Computed values

| compound | space group | case | functional | remark | result |
|---|---|---|---|---|---|
| the third intermediate in the aqueous cleavage of the Si-Si bond of SiF3-SiF3 (a cluster model of silicon) by OH⁻ | - | 3 further explicit waters, etchant at 1 mol/L, associative path; at this point: with the bond broken and a new group on the center | ωB97M-V/SMD//B3LYP-D4 | - | intrinsic atomic orbital charge on the central Si 2.03 e; intrinsic atomic orbital charge on the leaving Si 0.97 e |
| O-site C with added H close to the a-Al₂O₃/a-In₃GaZn₂O₈ interface | - | 5.3 Å from interface 1 on the amorphous In₃GaZn₂O₈ side | HSE06 | one site in one model; shallow levels aren't counted; the passivant doesn't stay bonded at the defect; includes a wider rearrangement of the stack; its depth differs with its charge | stable charge across the gap of amorphous In3GaZn2O8 7 e |
| CoCp(CO)2 adsorbed on Si-terminated CoSi2(111) precovered with 8.1 Cl per nm² | - | surface cell area 1.49 nm² | rev-vdW-DF2 | the surface itself rearranges | longest Co-C bond length within the adsorbate 2.11 Å; longest C-C bond length within the adsorbate 1.44 Å; C-O bond length within the adsorbate 1.16 Å |
| the aqueous cleavage of the Ge-Ge bond of Ge(GeH3)2(OH)-GeH3 (a cluster model of germanium) by OH⁻ with N(CH3)4⁺ | - | 3 further explicit waters, etchant at 1 mol/L, its parts already together, direct path with no adduct | PBE0-D3(BJ)/SMD//B3LYP-D4 | this method missed its lab check; no saddle was found, so a constrained structure stands in for it | Gibbs energy of the first transition state relative to the separated reactants (Ge-O forms and Ge-Ge breaks, 25 °C) 73.1 kJ/mol |
| 3C-SiC | - | Au on the Si site, 3C polytype, charge +1, spin 1, about C1 symmetry, nucleus: C with 4 Si at 1.88 to 1.89 Å, 6.38 Å from the atom with the most spin | PBEsol on HSE06 geometries | the ground state is unsure | isotropic ¹³C hyperfine coupling a 5.13 MHz; axial ¹³C hyperfine coupling b (A∥ = a + 2b) 1.42 MHz; net spin on the atom (in its Voronoi cell) 0.026 electrons |
| aqueous conversion of [Ce(H2PO4)2(H2O)6]⁺ (square antiprismatic, doublet, ligand bound by 2 phosphoryl O, protonated at phosphoryl O ×4) to [Ce(H2PO4)2(H2O)7]⁺ (capped square antiprismatic, doublet, ligand bound by 2 phosphoryl O, protonated at phosphoryl O ×4) | - | balanced by liquid water; ligand, in any protonation state: phosphate | ωB97M-V/SMD//B3LYP-D4 with 12 explicit outer waters and a learned potential's vibrations | not checked against measurements; unsure by about 10 kJ/mol | standard Gibbs energy change at 25 °C 4.0 kJ/mol |
| orthorhombic Si₂CN₄ | Aea2 | Ni interstitial | HSE06 | a lower state may be missing; this method missed its lab check on levels | zero phonon line (hole capture at charge 0) 3.31 eV; relaxation energy (hole capture at charge 0) 1.76 eV; mean phonon energy (hole capture at charge 0) 75 meV; classical barrier to nonradiative capture (hole capture at charge 0) 0.34 eV; emission peak if radiative (hole capture at charge 0) 1.55 eV; emission width at 300 K (hole capture at charge 0) 0.91 eV |
| a-ZrO₂ | - | one triplet O2 molecule, static, min.-energy site, 1 cell, d(center–nearest atom) = 2.18 Å in pristine glass, min. contact d(O···O) = 2.39 Å | r²SCAN+rVV10 | a learned potential made the glass; the search can miss sites where the gas takes an electron or reacts | harmonic wavenumber of the guest with the glass held still (highest mode) 1450 cm-1; harmonic wavenumber of the guest with the glass held still (2nd highest mode) 270 cm-1; harmonic wavenumber of the guest with the glass held still (3rd highest mode) 270 cm-1; harmonic wavenumber of the guest with the glass held still (4th highest mode) 190 cm-1; harmonic wavenumber of the guest with the glass held still (5th highest mode) 150 cm-1; harmonic wavenumber of the guest with the glass held still (6th highest mode) 110 cm-1 |
| tetragonal GeO₂ | - | Tc on the Ge site, charge +2, spin 1/2, about D2h symmetry, nucleus: O with 1 Tc at 1.88 Å and 2 Ge at 1.92 to 1.99 Å, 1.88 Å from the atom with the most spin, mean of 4 alike | r²SCAN on HSE06 geometries | in a test radical the isotropic part was over 25% off the all-electron value | isotropic ¹⁷O hyperfine coupling a -1.80 MHz; axial ¹⁷O hyperfine coupling b (A∥ = a + 2b) -6.01 MHz |
| Rh(Me-amd)(CO)2 adsorbed on Rh(111) precovered with 7.6 CO per nm² | - | 1.57 nm² cell, Me-amd: N,N'-dimethylacetamidinate | rev-vdW-DF2 | this method missed its lab check on clean surfaces; a ligand is bound by another atom than usual | change in adsorption energy from the clean surface (positive if weaker) 0.93 eV |
| Mg on Ga's site with added H near the interface of pseudomorphic Al0.25Ga0.75N on GaN(0001) | - | interface 1 (Al₀.₂₅Ga₀.₇₅N on Ga-polar GaN(0001)), 3.7 Å into the GaN | HISS | one site in one model; not checked against measurements | passivation reaction energy (negative if exothermic) exchanging atoms with H2 molecules (Fermi level at mid-gap of GaN) -0.07 eV |
| amorphous Al2O3 on β-Ga2O3(-201) | - | Al atom (bonded to 6 O at 1.91 to 2.14 Å; 3.5 Å from the defect's centre; 4.6 Å into the amorphous Al2O3 from the other interface) at interstitial H (charge +1; 4.5 Å into the amorphous Al2O3 from the interface) in a stack | PBEsol ΔSCF on HSE06 geometries | atoms' shifts narrowly missed their lab check; one small model of the interface; the glass has partly ordered; includes a wider rearrangement of the stack; the frozen core made Al's shifts 12% off in test molecules | core-level Al 2p binding-energy shift (relative to the same atom without the defect) 0.60 eV; initial-state part of the Al 2p shift (relative to the same atom without the defect) 0.65 eV; final-state (screening) part of the Al 2p shift (relative to the same atom without the defect) -0.05 eV |
| amorphous In-Ga-Zn oxide (In:Ga:Zn = 2:1:3) | - | Ga atom (bonded to 4 O at 1.81 to 1.85 Å), defect-free, quenched sample 4 | r²SCAN with semicore states | such values missed their lab check; a learned potential made the glass | quadrupole coupling C_Q of ⁷¹Ga 15.3 MHz |
| the aqueous oxidation of the Ge-Ge bond of Ge(SiH3)2(OH)-GeH3 (a cluster model of SiGe) by H2O2 | - | 3 further explicit waters, etchant at 1 mol/L, one-step oxidation | LC-ωPBE-D3(BJ)/SMD//B3LYP-D4 | this method missed its lab check; the change with temperature is unreliable; ωB97M-V's barriers for Ge and SiGe are far above those from measured etch rates | log10 of the Eyring rate per bond in s⁻¹ (80 °C, 1 mol/L of etchant) -13.9 |
| reaction Ni(acac)2* → Ni(CH3C(O)CHC(CH2)O)(acac)* + H* on Ni/Si-terminated NiSi(111) precovered with 2.6 H per nm² | - | 1.54 nm² cell, acac: acetylacetonate | rev-vdW-DF2 | this method missed its lab check on clean surfaces' barriers; it binds differently on the clean surface | energy of the transition state less that on the clean surface, both relative to the gas 0.78 eV |
| the aqueous cleavage of the Si-N bond of SiF3-NHSi(NH2)3 (a cluster model of silicon nitride) by HF2⁻ | - | 3 further explicit waters, etchant at 1 mol/L, associative path | r²SCAN-D4/SMD//B3LYP-D4 | this method missed its lab check | Gibbs energy of the reactant complex relative to the separated reactants (25 °C) 13.1 kJ/mol; Gibbs energy of the first transition state relative to the separated reactants (Si-F forms, 25 °C) 25.2 kJ/mol; Gibbs energy of the first intermediate relative to the separated reactants (adduct, 25 °C) -50.4 kJ/mol; Gibbs energy of the second transition state relative to the separated reactants (Si-F forms, 25 °C) -17.2 kJ/mol; Gibbs energy of the second intermediate relative to the separated reactants (adduct, 25 °C) -51.6 kJ/mol; Gibbs energy of the third transition state relative to the separated reactants (H transfer, 25 °C) -38.5 kJ/mol |
| amorphous In-Ga-O with In:Ga = 2:1 | - | O atom (bonded to 2 In and 1 Ga; 3.05 Å from the defect) at interstitial H (charge +1; as a hydroxyl; nearest metals In at 2.5 Å, Ga at 2.6 Å, In at 2.6 Å, Ga at 2.8 Å and In at 2.8 Å) | HSE06 on r²SCAN geometries | such values missed their lab check; a learned potential made the glass | quadrupole coupling C_Q of ¹⁷O 5.05 MHz |
| Ru(0001), with a quarter layer of O in hcp hollows (2×2) | - | Cl atom (bonded to S; one of 2 alike) of intact adsorbed SOCl2, coverage 0.99 per nm² | PBEsol ΔSCF on r²SCAN+rVV10 geometries | not checked against measurements; at best metastable, as a reacted form is lower | core-level Cl 2p3/2 binding-energy shift (relative to Cl bonded to S in gaseous SOCl2, after adding the adsorbate-free surface's work function) -2.83 eV |
| (2×1)-reconstructed Si₀.₅Ge₀.₅(100) surface with each dimer atom terminated by one chlorine atom | - | etch step (*Si)GeCl3 + Cl2(g) → *SiCl + GeCl4(g) (Cl2 breaking the last Ge-Si back bond; once the site has reacted with 2 Cl2), at the Ge that starts bonded to Cl at 2.18, Cl at 2.18, Cl at 2.19, Cl at 2.77 and Si at 2.53 Å, whose 2.53 Å bond breaks, 1.22 nm² cell | HSE06-D3(BJ)//r²SCAN+rVV10 | includes the strain of a crowded layer; its k-points omit Γ, so the gap may be too wide; may include the relief of strain in an etched pit; one random arrangement of the alloy | calculated gap of the thin slab with its surface states (after the step, with any gaseous product gone) 1.90 eV; highest occupied level of the slab (after the step, with any gaseous product gone, relative to vacuum) -6.54 eV; lowest unoccupied level of the slab (after the step, with any gaseous product gone, relative to vacuum) -4.63 eV |
| reaction of [Ti(H₂O)₆]³⁺ with NO₃⁻ in water to give [Ti(NO₃)(H₂O)₅]²⁺ and H₂O | - | ligand, in any protonation state: nitrate | LC-ωPBE-D3(BJ)/SMD//B3LYP-D4 with no outer waters | the same calculation in ωB97M-V/SMD missed its lab check; the method's mean absolute error on like measurements is 10.4 log units | log10 of the binding constant at 25 °C 4.6 |
| monoclinic HfO₂ | P2₁/c | complex formed by C on the O site and La on the Hf site, charge +2, spin 1/2, on the O site with 3 Hf at a mean 2.08 Å, about C1 symmetry, nucleus: C with 2 O at 1.40 to 1.42 Å and 2 Hf at 2.37 to 2.47 Å, part of the defect and with the most spin | r²SCAN on HSE06 geometries | - | net spin on the atom (in its Voronoi cell) 0.621 electrons |
| diamond cubic Si | Fd-3m | C on Si's site next to interstitial Cl, net spin 1 μB at charge 0 and 0 μB at charge -1, in a metastable form at charge 0 | DD-r²SCAN | it has rearranged away from the named sites | mass-weighted displacement ΔQ between the charge states (0/-1) 2.73 amu^½ Å; largest displacement of an atom between the charge states (0/-1) 0.40 Å |
| subsurface N interstitial in W(100) | - | 1.2 × 10¹⁴ N atoms/cm², most stable position down to a depth of 2.15 Å | rev-vdW-DF2 | this method missed its lab check on pure metals | absorption energy (N taken from gaseous NH3 minus 3/2 H2, negative if exothermic) 1.07 eV; energy relative to N on the surface 2.44 eV |
| W substituting for Al at the coincidence interface of Al-terminated θ-CuAl2(001) with Ti(0001) | - | most stable site, one solute atom per 1.08 nm², matched at 3:15 surface cells, rotated by 15°, Ti strained by 0.1% and -3.6% | r2SCAN | an idealized interface, with no sites tried inside the Ti; the partner has distorted; the host has moments that may be an artifact; the interface was relaxed in a higher electronic state | shortest W-Ti distance from the solute 2.51 Å; shortest W-Al distance from the solute 2.61 Å; shortest W-Cu distance from the solute 2.76 Å; Hirshfeld magnetic moment of the W solute 0.11 μB; Voronoi volume of the W solute 15.3 Å³ |
| interstitial H in amorphous In-Ga-Mg oxide (In:Ga:Mg = 1:1:1) | - | 154-atom sample no. 3, Fermi level at the conduction band minimum, against ½H2 | HSE06 (relaxed in HSE06) | a learned potential made the glass; not checked against measurements; includes a lasting rearrangement of the glass | formation energy at the most stable site (charge -1, as a hydroxyl beside two trapped electrons) -0.19 eV |
| gaseous CoI | - | name: cobalt monoiodide | G0W0@ωB97X-D3(BJ)//ωB97X-D3(BJ) | not checked against measurements | binding energy of occupied level 1 (counted from the highest, with levels of like energy grouped) 8.2 eV; binding energy of occupied level 2 (counted from the highest, with levels of like energy grouped) 8.6 eV; binding energy of occupied level 3 (counted from the highest, with levels of like energy grouped) 8.9 eV; binding energy of occupied level 4 (counted from the highest, with levels of like energy grouped) 9.4 eV; binding energy of occupied level 5 (counted from the highest, with levels of like energy grouped) 9.4 eV; binding energy of occupied level 6 (counted from the highest, with levels of like energy grouped) 10.4 eV |
| amorphous In-Ga-Zn oxide (In:Ga:Zn = 1:3:2) | - | O atom (bonded to 3 Ga; 2.96 Å from the defect) at an O vacancy (charge 0; the missing O was bonded to 1 In and 2 Ga; nearest metals Ga at 1.8 Å, In at 1.8 Å, Ga at 2.8 Å, Ga at 3.3 Å and Zn at 3.3 Å) | r2SCAN | such values missed their lab check; a learned potential made the glass | quadrupole coupling C_Q of ¹⁷O 4.89 MHz; field-gradient asymmetry η 0.33 |
| cluster of 5 iron atoms on a bare (101̄0)-oriented wurtzite ZnO substrate | - | most stable structure located, not reacted with the substrate | rev-vdW-DF2 | the same calculation in r2SCAN+rVV10 missed its lab check | binding energy per atom against isolated adatoms (positive if bound) 1.05 eV; energy to detach one atom as an isolated adatom 1.59 eV; energy per atom relative to the bulk metal 1.56 eV; binding energy per atom against free atoms (positive if bound) 3.47 eV |
| formation of [Ti(C₂O₄)₂(OH)(H₂O)]⁻ from aqueous [Ti(C₂O₄)₂(H₂O)₃] with release of H₂O and H⁺ | - | ligand, in any protonation state: oxalate | LC-ωPBE-D3(BJ)/SMD//B3LYP-D4 with no outer waters and a literature proton hydration energy | the same calculation in ωB97M-V/SMD missed its lab check; the method's mean absolute error on like measurements is 4.1 log units | pKa at 25 °C -10.3 |
| a-InGaZnO (In:Ga:Zn = 5:1:3) | - | O atom (bonded to 2 In and 1 Ga; 2.39 Å from the defect) at interstitial H (charge -1; as a hydroxyl; nearest metals In at 2.5 Å, In at 2.6 Å, In at 2.6 Å, Ga at 2.7 Å and Zn at 3.0 Å) | r2SCAN | not checked against measurements; a learned potential made the glass; it may ionize in a larger cell; metals trap two of the electrons, and in HSE06 such forms are almost never as stable as charge +1; without the cell's charged background, about 0.2 eV higher per unit of positive charge; with the core hole its sign may differ | initial-state O 1s binding-energy shift (relative to its element's mean in the defect-free film) -0.16 eV; initial-state O 1s binding-energy shift (relative to the same atom without the defect) 0.28 eV |
| α-Al₂O₃ | R3̄c | complex formed by Ge on the Al site and Mg on the Al site, charge +1, spin 1/2, about C1 symmetry, nucleus: Ge with 6 O at 1.86 to 1.95 Å, part of the defect, 4.0 Å from the atom with the most spin | HSE06 | HSE06, which gave the structure, may spread the hole too far | quadrupole coupling eQVzz/h of ⁷³Ge -6.24 MHz; field-gradient asymmetry η 0.43; net spin on the atom (in its Voronoi cell) 0.000 electrons |
| bare Ta(110) facet | - | reaction OH* → O* + H* (ligand's decomposition on a metal; following H2O → OH* + H), 1.23 nm² surface cell | RPBE//r²SCAN+rVV10 | not checked against measurements | activation barrier 0.66 eV; reverse barrier 2.17 eV |